Computed values

Compound  Space group  Functional  Density of electronic states g(E) within roughly 0.4 eV on either side of the Fermi level [states/eV per atom]
WAlS₄  No. 65  HSE06  0.408